Simulation summary

Task: estimate the r²SCAN+rVV10 result for BaMg2Se3 (space group #71).
Answer: lowest optical phonon frequency ω_opt(Γ) 46 cm⁻¹ and top of the phonon spectrum at Γ with the LO–TO correction applied 339 cm⁻¹

Q: What does r²SCAN+U give for CaCoTi(PO4)3 (space group R3c)?
A: The mean sound velocity (Debye average) is 4.63 km s⁻¹, the maximum speed of sound in any direction is 8.34 km s⁻¹, the minimum acoustic velocity v_min over all propagation directions is 3.81 km s⁻¹, the acoustic impedance Z (polycrystal) is 25.5 MRayl and the Cahill minimum thermal conductivity κ_min at 300 K is 1.28 W/(m·K).

Q: What does linear response in r²SCAN give for Zr6ZnPb2 (space group P-62m)?
A: The λ_e-ph is 0.50.

Task: estimate the AMSET without the carriers' screening of phonons (r²SCAN's bands fitted to HSE06's, with spin-orbit coupling) result for Ag2Al2Te3Se (space group C2).
Answer: POP share of the total electron scattering rate at 600 K (pure crystal) 94 %, ratio of the maximum n-type power factor along the best axis to the worst-axis power factor at the same carrier concentration (AMSET, 600 K) 1.1, maximum n-type power factor along the best axis at 600 K (AMSET) 6.3 μW/(cm K²), electrical conductivity σ calculated with AMSET for 10¹⁹ cm⁻³ electron doping at 600 K 202 S/cm and μ_e (n = 10¹⁹ cm⁻³, 600 K, AMSET) 126 cm² V⁻¹ s⁻¹

Task: estimate the DFT (r2SCAN) result for the (22-1) surface of NbO(AsO4) (space group Cc) (remark: may be polar).
Answer: E_surf 1.09 J/m^2

Q: What does hybrid DFT (HSE06) give for double perovskite La2MgSnO6?
A: The calculated bandgap is 5.78 eV.

Q: What does r²SCAN with the gap of HSE06, with independent particles give for Sr2Bi3Nb3O14 (space group P-1)?
A: The extinction coefficient k of the film at 365 nm is 0.00 and the refractive index n of the film at 365 nm is 2.32.

Q: What does DFT (r2SCAN) give for Sr3Al2N4 (space group Pnna)?
A: The phonon thermal conductivity κ_ph in the direction where it is highest, from the Boltzmann equation with r2SCAN at 300 K is 5.85 W/(m·K).

Q: What does DFT (r2SCAN) give for the (110) surface of Ni3RhZn4 (space group Pmmm) (no spin)?
A: The work function φ is 4.60 eV.

Q: What does HSE06, with r²SCAN's spin-orbit correction give for cubic Ag2MoO4?
A: The calculated absorber energy bandgap (E_g) in the photodiode is 3.57 eV.

Task: estimate the hybrid DFT (HSE06) result for Cu2MgSiSe3S (space group #8).
Answer: calculated smallest direct band-gap energy E_g,dir 2.27 eV and calculated SOC-corrected band gap 2.23 eV

Task: estimate the r²SCAN with independent particles and HSE06's gap, at long wavelengths result for K2GeTe4 (space group P21/c) (gap: HSE06, wavelength: 589, thickness: 500).
Answer: index of refraction n(λ → ∞) at the independent-particle level 2.49 and static birefringence Δn (IPA) 0.219

Task: estimate the DFT (r2SCAN) result for the (201) surface of YRhGa (space group Pnma).
Answer: work function φ 3.57 eV

Q: What does G0W0@r²SCAN give for ZrNiSn half-Heusler?
A: The N_v*K* (holes, G_0W_0) is 5.5, the m_h* (G0W0, lightest direction) is 1.10 m_e, the maximum directional hole effective mass (G₀W₀) is 1.10 m_e, the assured p-type complexity factor calculated with G0W0 is 5.5 and the assured m*_DOS,h (G₀W₀) is 3.41 m_e.

Q: What does DFT (r2SCAN) give for Hf4ZrN4 (space group I4/m)?
A: The transport spin polarisation P_t (negative for minority spin) is 0.00 %, the lowest plasma frequency ω_p along any direction is 4.08 eV, the maximum plasma frequency over all directions is 4.66 eV, the resistivity × mean free path (ρλ) is 13.3 10⁻¹⁶ Ω m², the best-axis resistivity scaling figure of merit ρ_0 × λ is 12.4 10⁻¹⁶ Ω m² and the highest ρλ among the transport axes is 15.5 10⁻¹⁶ Ω m².

Q: What does DFT (r2SCAN) give for TmNiGe (space group Pnma)?
A: The mean atomic volume is 16.9 A^3/atom.

Task: estimate the Meep, on r²SCAN+rVV10 with the gap of HSE06 result for Cs2In4O7 (space group #162).
Answer: zone efficiency of a planar lens at 633 nm 26.2 %

Q: What does HSE06, with r²SCAN's spin-orbit correction give for orthorhombic InS (space group #58)?
A: The calculated absorber energy bandgap (E_g) in the photodiode is 1.81 eV.

Q: What does the Boltzmann equation for a metal (r²SCAN, scaled by Ziman's formula, with PBEsol's spin-orbit correction) give for L12 YPt3 (space group Pm-3m)?
A: The r2SCAN Ziman electron-phonon resistivity at 77 K, SOC-corrected where applicable is 3.48 μΩ-cm.

Q: What does r²SCAN+DMFT at 600 K with a fixed double counting give for Hf3Co8Cu (space group #160) (remark: with mostly assumed scattering)?
A: The electronic thermal conductivity κ_e in the paramagnetic state at 600 K from DMFT is 16.7 W/(m·K).

Task: estimate the DFT-PBEsol result for PbSb2O6-type CaSb2O6 (space group #162).
Answer: total magnetic moment per atom 0.00 μ_B/atom

Task: estimate the hybrid DFT (HSE06) result for Mg2TiO4 (space group #91).
Answer: calculated smallest direct band-gap energy E_g,dir 5.24 eV

Task: estimate the linear response in r²SCAN result for ZrCu4Ag (space group #216).
Answer: λ_e-ph 0.50

Task: estimate the DFT (r2SCAN) result for the (2-1-13) surface plane of Co4GaGe3 (space group #146).
Answer: E_surf 1.45 J/m^2